Crystal	Symmetry	Case	Functional	Bulk elastic modulus [GPa]
AlB2-type BaGa2	-	-	SOGGA11	31
Ti3TaAl2C2	P-3m1	-	PET-MAD-S 1.6 (machine-learned potential)	143
Pt3Ir2CuAl6	Cmmm	-	PET-OMat-S (machine-learned potential)	182
Sr2CaBi2	Cmc2_1, no. 36	-	SevenNet-0 (machine-learned potential)	23
CaTa7O9	P4/mmm, no. 123	on the lattice of BaTa7O9	r2SCAN	211
Ca3PdCu	P21/m	-	PET-OMAD-S (machine-learned potential)	38
PtNiAl2	I-4m2, no. 119	-	PBEsol	186
Cs2KMoBr6	Fm-3m, no. 225	-	HSE06	15